Calculated properties

With DFT-PBEsol, we obtain for a (110) film of MgZrAg (about 12 Å thick (on the ordered crystal's own axes), with Cu for the outermost Ag) a total magnetic moment per atom of 0.05 μB per atom.
With HSEsol, we obtain for Ru4FeGa5 (P4/mmm) a total magnetic moment per atom of 0.28 μB per atom.
Calculations on the (110) facet of FeCoPt (I4mm, tetragonal) (3.8 Å thick) with HSEsol (remark: doubtful: the cells may be in different spin or electronic states, so their differences needn't come from the stated change) yield a total magnetic moment per atom of 1.98 μB per atom.
With DFT-r2SCAN, we obtain for a (101) film of Fe3Pt2Pd (about 10 Å thick ({301} on the underlying tetragonal axes)) a total magnetic moment per atom of 1.81 μB per atom.
Calculations on the (0001) facet of Sm2O3 (P-3m1, trigonal) (5.8 Å thick) with PBEsol+SOC yield a total magnetic moment per atom of 1.98 μB per atom.
With DFT-PBEsol, we obtain for the (110) facet of HfCoNiGa (F-43m, cubic) (6.3 Å thick) a total magnetic moment per atom of 0.00 μB per atom.
With DFT (LDA), we obtain for a slab cut parallel to the (10-11) plane of Ti3In2 (slab thickness ca. 8 Å, Miller indices {411} referred to the underlying cubic lattice) a total magnetic moment per atom of 0.19 μB per atom.
Calculations on the (001) facet of MnPd10 (C2/m, monoclinic) (5.9 Å thick) with GAM yield a total magnetic moment per atom of 0.54 μB per atom.
Calculations on Mn3Ge (Pm-3n, cubic) with DFT-r2SCAN yield a total magnetic moment per atom of 2.76 μB per atom. In the lab, Mn3Ge (D0_22, I4/mmm) shows a saturation moment per atom of 0.23 μB (298 K, composition Mn3.4Ge).
Calculations on a slab cut parallel to the (100) plane of TaGeSb (around 7 Å in thickness, indices relative to the ordered structure's axes, outermost Ta exchanged for V) with DFT-r2SCAN yield a total magnetic moment per atom of 0.33 μB per atom.
With DFT-PBEsol, we obtain for the (110) facet of TaNbCrRu (P4mm, tetragonal) (4.4 Å thick) a total magnetic moment per atom of 0.20 μB per atom.
With DFT-PBEsol, we obtain for Mn3CrPt12 (Im-3m, cubic) a total magnetic moment per atom of 0.94 μB per atom.